Calculated properties

Formula; Symmetry; Case; Functional; Remark; Result
GaP; -; pair made of gallium-site zinc and gallium-site zinc, charge -1, spin 1/2, about C2v symmetry, nucleus: Ga with 4 P at 2.36 to 2.38 Å, 5.91 Å from the atom with the most spin, mean of 2 alike; HSE06; probably depends on the cell's size; "Voronoi atomic spin population ρ 0.010 electrons; s contribution to the site's PAW-sphere spin magnetisation -0.001 electrons; p-projected spin magnetization within the atom's PAW sphere 0.009 electrons; N_d↑ − N_d↓ in the atom's PAW sphere 0.005 electrons"
rutile TiO2; P42/mnm; interstitial H next to interstitial H, charge 0, spin 1, about C1 symmetry, nucleus: Ti with 6 O at 1.99 to 2.04 Å, 7.49 Å from the atom with the most spin; DD-PBE0 on HSE06 geometries; -; Voronoi atomic spin population ρ 0.583 electrons
Si; -; pair made of nitrogen at a substitutional site and selenium at a substitutional site, charge 0, spin 1/2, about C3v symmetry, nucleus: Si with 4 Si at 2.36 Å, 4.45 Å from the atom with the most spin, mean of 3 alike; HSE06; "the cell is far too small for this state; sensitive to the k-mesh"; "Voronoi atomic spin population ρ 0.002 electrons; s contribution to the site's PAW-sphere spin magnetisation 0.002 electrons"
beta-Ga2O3; -; pair made of gallium-site iron and lithium at an interstitial site, charge +1, spin 5/2, on the Ga site with 6 O at a mean 2.00 Å, about C1 symmetry, nucleus: Fe with 6 O at 1.94 to 2.15 Å, part of the defect and with the most spin; r2SCAN on HSE06 geometries; -; Voronoi atomic spin population ρ 4.206 electrons
zircon-type HfSiO4; -; hafnium-site lanthanum, charge 0, spin 1/2, about C1 symmetry, nucleus: Si with 4 O at 1.59 to 1.65 Å, 1.65 Å from the atom with the most spin; r2SCAN on HSE06 geometries; the defect's images may have set the spin's place; Voronoi atomic spin population ρ -0.009 electrons
monoclinic HfO2; P21/c; pair made of hafnium-site strontium and copper at an interstitial site, charge +2, spin 1/2, about C1 symmetry, nucleus: Hf with 7 O at 2.01 to 2.45 Å, 2.04 Å from the atom with the most spin; r2SCAN on HSE06 geometries; -; Voronoi atomic spin population ρ -0.014 electrons
cubic Y2O3; -; yttrium-site copper, charge 0, spin 1, on the Y site with 6 O at a mean 2.28 Å, about S6 symmetry, nucleus: Y with 6 O at 2.25 to 2.32 Å, 3.44 Å from the atom with the most spin, mean of 6 alike; r2SCAN on HSE06 geometries; -; Voronoi atomic spin population ρ -0.001 electrons
GaN; -; pair made of gallium-site aluminum and gallium-site zinc, charge 0, spin 1/2, about C1 symmetry, nucleus: N with 3 Ga at 1.91 to 1.95 Å and 1 Zn at 1.98 Å, 3.34 Å from the atom with the most spin; r2SCAN on HSE06 geometries; -; Voronoi atomic spin population ρ 0.051 electrons
ordered Hf0.5Zr0.5O2; Pc; pair made of hafnium-site gallium and hafnium-site tungsten, polar orthorhombic phase, Hf and Zr in alternate (001) planes, charge -2, spin 3/2, about C1 symmetry, nucleus: Zr with 7 O at 2.04 to 2.25 Å, 3.43 Å from the atom with the most spin; DD-PBE0 on HSE06 geometries; -; Voronoi atomic spin population ρ 0.009 electrons
β-Si3N4; -; pair made of silicon-site carbon and silicon-site magnesium, charge -1, spin 1/2, about C1 symmetry, nucleus: Si with 4 N at 1.68 to 1.75 Å, 3.25 Å from the atom with the most spin; r2SCAN on HSE06 geometries; -; Voronoi atomic spin population ρ 0.003 electrons
GaAs; -; pair made of an arsenic-on-gallium antisite defect and arsenic-site tellurium, charge 0, spin 1/2, about C3v symmetry, nucleus: As with 4 Ga at 2.45 to 2.46 Å, 6.15 Å from the atom with the most spin, mean of 6 alike; PBEsol on HSE06 geometries; -; Voronoi atomic spin population ρ 0.006 electrons
Ge; -; silver at a substitutional site, at the measured lattice, charge -2, spin 1/2, about Cs symmetry, nucleus: Ge with 4 Ge at 2.44 to 2.46 Å, 2.44 Å from the atom with the most spin, mean of 2 alike; r2SCAN on HSE06 geometries; "probably depends on the cell's size; sensitive to the k-mesh"; Voronoi atomic spin population ρ 0.028 electrons